Simulation summary

Q: What does r2SCAN give for a neutral Sn-on-Pt antisite defect in cubic NiPtScSn [F-43m] (32-atom supercell, elemental reference states)?
A: The defect formation energy is 2.76 eV.

Q: What does MACE-MPA-0 (machine-learned potential) give for a neutral Li-on-Pt antisite defect in cubic AlLi2Pt [F-43m] (64-atom supercell, elemental reference states)?
A: The defect formation energy is 2.58 eV.

Task: estimate the MACE-MPA-0 (machine-learned potential) result for a neutral vacant Ag site in monoclinic AgAsGeO5 [C2/c] (32-atom supercell, elemental reference states).
Answer: defect formation energy 0.37 eV

Q: What does PET-OMAD-S (machine-learned potential) give for a neutral vacant S site (site 4 of 4) in monoclinic Pb4S4Se3Sn3 [Cm] (42-atom supercell, elemental reference states)?
A: The defect formation energy is 2.04 eV.

Task: estimate the PET-OMAD-S (machine-learned potential) result for a neutral vacant Al site (next to 7 Mo and 5 Nb) in monoclinic Al2Mo7Nb5Pt2 [Pm] (32-atom supercell, elemental reference states).
Answer: defect formation energy 3.85 eV

Q: What does r²SCAN+SOC give for a neutral La vacancy (site 1 of 2) in La2ScZrAs4 [P2/m] (32-atom cell, from the pure elements) (remark: doubtful: it includes the strain energy of another functional's geometry)?
A: The defect formation energy is 4.46 eV.

Task: estimate the r2SCAN result for a neutral vacant Au site (site 2 of 2) in hexagonal AgAu6Sn [P-6m2] (24-atom supercell, elemental reference states).
Answer: defect formation energy 0.24 eV

Q: What does r2SCAN give for a neutral vacant In site (site 1 of 2) in rhombohedral BiI6In2Na [R3] (30-atom supercell, elemental reference states)?
A: The defect formation energy is 1.14 eV.

Q: What does vdW-DF3-opt2 give for a neutral Te-on-S antisite (site 4 of 5) in Hf2Zr2S5Te3 [P1] (24-atom cell, from the pure elements) (remark: doubtful: it includes the strain energy of another functional's geometry)?
A: The defect formation energy is 1.34 eV.

Q: What does PET-MAD-S 1.6 (machine-learned potential) give for a neutral Te vacancy in Hg4S2SeTe [I-42m] (32-atom cell, from the pure elements)?
A: The defect formation energy is 1.42 eV.

Task: estimate the r2SCAN result for a neutral H interstitial in PdAu [C2/m] (36-atom cell, Au-rich).
Answer: defect formation energy -0.10 eV

Task: estimate the r²SCAN+SOC result for a neutral Ir-on-Rh antisite defect in tetragonal BaIrP2Rh [I-4m2] (25-atom supercell, elemental reference states).
Answer: defect formation energy 0.39 eV

Task: estimate the r²SCAN+D3(BJ) result for a neutral N interstitial in Sc8CN3S3 [R-3m] (30-atom cell, from the pure elements) (remark: doubtful: it includes the strain energy of another functional's geometry).
Answer: defect formation energy -3.35 eV

Task: estimate the MACE-MPA-0 (machine-learned potential) result for a neutral vacant Al site (site 1 of 4) in trigonal Al9CuMoW [P312] (36-atom supercell, elemental reference states).
Answer: defect formation energy 1.41 eV

Task: estimate the r2SCAN result for a neutral Cu-on-Pt antisite defect (site 3 of 4) in tetragonal CuPt9Sn2 [P4/mmm] (24-atom supercell, elemental reference states).
Answer: defect formation energy 0.05 eV

Task: estimate the r²SCAN+SOC result for a neutral vacant Pb site (site 3 of 4) in triclinic Pb3SSe2 [P-1] (24-atom supercell, elemental reference states) (remark: doubtful: it includes the strain energy of another functional's geometry).
Answer: defect formation energy 2.12 eV

Task: estimate the r2SCAN result for a neutral O vacancy (3-fold site) in NaBiZr2O6 [C2/m] (30-atom cell, from the pure elements).
Answer: defect formation energy 4.36 eV

Q: What does MS1 give for a neutral vacant Cd site in tetragonal As3Cd2CsMg2 [P4mm] (32-atom supercell, elemental reference states) (remark: doubtful: it includes the strain energy of another functional's geometry)?
A: The defect formation energy is 1.71 eV.

Task: estimate the vdW-DF3-opt2 result for a neutral vacant Br site in tetragonal AuBr4K2 [P4/mmm] (28-atom supercell, elemental reference states) (remark: doubtful: it includes the strain energy of another functional's geometry).
Answer: defect formation energy 1.41 eV

Task: estimate the r2SCAN result for a neutral O vacancy (next to 2 Ge and 1 Pd) in a sheet of Pd2GeO6 (27-atom cell, from the pure elements).
Answer: defect formation energy 2.48 eV

Task: estimate the r2SCAN result for a neutral Rh vacancy in Rh2Cu5 [P-1] (28-atom cell, Cu-rich).
Answer: defect formation energy 1.13 eV

Q: What does HSE06 give for a neutral vacant vanadium site in orthorhombic O4PV [Cmcm] (36-atom supercell, elemental reference states) (remark: not the ground state; doubtful: it includes the strain energy of another functional's geometry)?
A: The defect formation energy is 8.58 eV.

Task: estimate the optB86b-vdW result for a neutral Ta-on-vanadium antisite defect in hexagonal N4Ta3V [P-6m2] (32-atom supercell, elemental reference states) (remark: doubtful: it includes the strain energy of another functional's geometry).
Answer: defect formation energy -0.18 eV

Q: What does r²SCAN+rVV10 give for a neutral vacant N site (site 2 of 2) in orthorhombic MnN3Sr3 [Cmcm] (28-atom supercell, elemental reference states) (remark: doubtful: it includes the strain energy of another functional's geometry)?
A: The defect formation energy is 2.89 eV.

Task: estimate the PET-OMAD-S (machine-learned potential) result for a neutral Ir-on-Ge antisite defect in tetragonal CaGeIr2Si [P4/nmm] (30-atom supercell, elemental reference states).
Answer: defect formation energy 1.33 eV

Task: estimate the SevenNet-0 (machine-learned potential) result for a neutral Al interstitial in monoclinic Al2Ga6NP7 [Cm] (48-atom supercell, elemental reference states).
Answer: defect formation energy 1.55 eV

Q: What does PBEsol give for a neutral Sb-on-Se antisite defect in monoclinic AsSb3Sc6Se2 [C2/m] (36-atom supercell, elemental reference states)?
A: The defect formation energy is 1.53 eV.

Q: What does r2SCAN give for a neutral Y-on-Ba antisite defect (site 1 of 2) in monoclinic Ba2LaSe4Y [P2/m] (32-atom supercell, elemental reference states)?
A: The defect formation energy is 1.73 eV.

Task: estimate the r2SCAN result for a neutral vacant La site in monoclinic As5La [P21/m] (As-rich case, periodic cell with 36 atoms).
Answer: defect formation energy 1.43 eV

Q: What does PET-OMat-S (machine-learned potential) give for a neutral Te interstitial in rhombohedral Se3Te2Zn5 [R3m] (40-atom supercell, elemental reference states)?
A: The defect formation energy is 2.50 eV.

Q: What does r2SCAN give for a neutral Co vacancy in Ti2Ir2CoCuAl2 [P-4m2] (32-atom cell, from the pure elements)?
A: The defect formation energy is 0.92 eV.

Q: What does PBEsol give for a neutral vacant Zn site in tetragonal Al3BaZn [I4mm] (45-atom supercell, elemental reference states)?
A: The defect formation energy is 1.49 eV.